SbPCl₄F₆ (space group P4/n) / HSE06 / calculated smallest valence-to-conduction band separation at the same k-point 6.42 eV / bandgap calculated with spin–orbit coupling (SOC) 6.38 eV / calculated smallest same-k valence-to-conduction gap with SOC 6.39 eV
La2Ag6Zn3 (space group P-62m) / r²SCAN / atomic volume 21 Å³ per atom
Ba₂SrZn₂Ge₂ (space group R3̄m) / r2SCAN+rVV10 / Ge 4p electron count per atom (filled states) 4.3 / E_F-referenced center of mass of the occupied Ge 4p partial DOS -2.16 eV
HfFeSi2 (space group Pnma) / r²SCAN / worst-axis ρ_0λ 197 ×10⁻¹⁶ Ω m²
TaWIr₂ (space group P4/mmm) / r²SCAN / total DOS at the Fermi energy calculated with SOC 0.63 per eV per atom / cohesive energy per atom with spin-orbit coupling (SOC) 7.45 eV per atom
Pt₅Ge (space group C2/m) / r²SCAN / shortest Pt–Ge bond length 2.57 Å / d_NN(Pt–Pt) 2.71 Å
C₁₆H₁₀CuN₁₂ (space group P1̄) / r2SCAN+rVV10 / effective density of states for holes at room temperature 6.6e+20 cm⁻³ / energy separation to the next valence band of the same spin 0.00 eV / energy separation between the spin-up and spin-down valence-band maxima 0.03 eV
Ca₂Ir₄ZnP₃ (space group P4̄m2) / r²SCAN / shortest Ir–P bond length 2.24 Å / shortest Ir–Zn bond length 2.44 Å / shortest Ca–Ir bond length 3.07 Å
LaGaAl₂ (space group Cmcm) / r²SCAN / imaginary part of the dielectric constant due to interband transitions at 0.5 eV 35 / imaginary part of the dielectric constant due to interband transitions at 0.75 eV 34 / imaginary part of the dielectric constant due to interband transitions at 1 eV 40 / imaginary part of the dielectric constant due to interband transitions at 1.25 eV 37 / imaginary part of the dielectric constant due to interband transitions at 1.5 eV 41 / imaginary part of the dielectric constant due to interband transitions at 2 eV 29
HfPdAg (space group Cmcm) / r²SCAN / imaginary part of the dielectric constant due to interband transitions at 0.5 eV 5.1 / imaginary part of the dielectric constant due to interband transitions at 0.75 eV 6.5 / imaginary part of the dielectric constant due to interband transitions at 1 eV 12 / imaginary part of the dielectric constant due to interband transitions at 1.25 eV 17 / imaginary part of the dielectric constant due to interband transitions at 1.5 eV 11 / imaginary part of the dielectric constant due to interband transitions at 2 eV 14
Kurrol's salt KPO₃ / r²SCAN / r²SCAN energy gap without spin-orbit interaction 5.88 eV
ScMg4Zn7 (space group P3m1) / r²SCAN (remark: metallic, and in good metals electrons carry most of the heat) / bulk/shear modulus ratio 2.03 / longitudinal speed of sound 4.87 km s⁻¹ / speed of sound (transverse waves) 2.65 km s⁻¹ / average sound speed v_avg 2.96 km s⁻¹ / Debye temp. 344 K / theoretical minimum κ_L 0.86 W/mK
Mg₄Ir (space group I4/m) / r²SCAN / total DOS at the Fermi energy calculated with SOC 0.35 per eV per atom / cohesive energy per atom with spin-orbit coupling (SOC) 2.85 eV per atom
C₅H₉N₂O₈Yb (space group C222₁) / r2SCAN+rVV10 / stiffness matrix element C44 20.4 GPa / stiffness matrix element C55 19.5 GPa / stiffness matrix element C66 10.4 GPa
CsH3P2O7·H2O (space group P-1) / r²SCAN / G 9.7 GPa / Young's modulus 25.0 GPa / Poisson's ratio 0.29 / D_calc 2.77 g/cm³ / K 18.8 GPa / A^U 1.8
RbKCdI₄ (space group P2₁/m) / r2SCAN+rVV10 / absolute value of eQV_zz/h at the potassium nucleus 1.03 MHz / maximum potassium nuclear quadrupole resonance (NQR) frequency 0.580 MHz / electric field gradient V_zz at Cd 2.05 ×10²¹ V/m² / asymmetry parameter η of the Cd EFG tensor 0.21
Sr2CoInO5 (space group Cmc21) / HSE06 / calculated smallest valence-to-conduction band separation at the same k-point 3.35 eV
Cs₂TcH₉ (space group P6̄2m) / r²SCAN / enthalpy of formation -0.3 eV per atom
Ca3BrCl5 (space group Cmmm) / r2SCAN+rVV10 / mean Bader effective charge Q_B of Ca 1.61 e / mean Bader effective charge Q_B of Br -0.78 e / mean Bader effective charge Q_B of Cl -0.81 e
Ca₃NbAs₃O (space group Pnma) / r²SCAN / electron effective mass along the b axis 0.73 m_e / effective electron mass in the a direction 1.0 m_e / electron m* (∥ c) 1.4 m_e
Rh₅AgZn₆ (space group Immm) / r²SCAN / G 73.7 GPa / Young's modulus 195 GPa / Poisson's ratio 0.32 / D_calc 10.3 g/cm³ / K 179 GPa / A^U 0.81
Sb₅Se₈ (space group F4̄3m) / r2SCAN+rVV10 / imaginary part of the dielectric constant due to interband transitions at 0.5 eV 0.28 / imaginary part of the dielectric constant due to interband transitions at 0.75 eV 10 / imaginary part of the dielectric constant due to interband transitions at 1 eV 5.7 / imaginary part of the dielectric constant due to interband transitions at 1.25 eV 4.0 / imaginary part of the dielectric constant due to interband transitions at 1.5 eV 12 / imaginary part of the dielectric constant due to interband transitions at 2 eV 7.7
RbAgBiBr₆ (space group C2) / r2SCAN+rVV10 / enthalpy of formation -0.9 eV per atom
Sc₃Cu₄Sn₄ (space group Immm) / r²SCAN / average Bader volume per Sc atom 12.6 Å3 / average Bader volume per Cu atom 15.8 Å3 / average Bader volume per Sn atom 26.5 Å3